Calculated properties

CoNiPt2 [P-1] | PBEsol | density: 16.31 g/cm³ | mean distance to the nearest neighbour: 2.544 Å | lattice constant a: 4.608 Å | lattice constant b: 5.220 Å | lattice constant c: 5.230 Å | mean distance from Ni to its 12 nearest neighbours: 2.627 Å